DFT results

- Sc2SbO2 (space group #139): OFR2 mean atomic volume 16.2 Å³ per atom